DFT results

1. cubic Na3SbSe4 (I-43m): r2SCAN meta-GGA formation energy -0.89 eV per atom
2. Co2YGe2 (I4/mmm): r2SCAN+rVV10 formation energy -0.59 eV per atom
3. Sr2CaCl6 (Immm): rev-vdW-DF2 formation energy -2.66 eV per atom
4. Mn5WSc4 (P4/mmm): r2SCAN meta-GGA (remark: doubtful) formation energy 0.02 eV per atom
5. Ir5MnV4 (P4/mmm): TPSS (remark: doubtful) formation energy -0.42 eV per atom
6. ZnCaPH (P6_3mc): HSE06 hybrid DFT (remark: doubtful: it includes the strain energy of another functional's geometry) formation energy -0.76 eV per atom
7. CoMn3 (P4/nmm): DFT-LDA formation energy -0.01 eV per atom
8. ordered BaN3I0.5Br0.5 (Pm): PET-MAD-S 1.6 (machine-learned potential) formation energy -0.95 eV per atom